Computed values

Crystal & Case & Theory & Remark & ⁶⁷Zn C_Q [MHz] \\
\hline
InGaZnO$_4$ in a low-density amorphous state at 5.24 g/cm³ & Zn atom (bonded to 4 O; to 5 O without the defect; 2.33 Å from the defect) at an O vacancy holding one H (charge -1; as H on metal; the missing O was bonded to 2 In and 2 Zn; nearest metals Zn at 2.1 Å, In at 2.2 Å, In at 2.3 Å, Zn at 2.3 Å and Ga at 3.4 Å) & LAK on r2SCAN geometries & such values missed their lab check; a learned potential made the glass; it may ionize in a larger cell; metals trap two of the electrons, and in HSE06 such forms are almost never as stable as charge +1 & -28.6 \\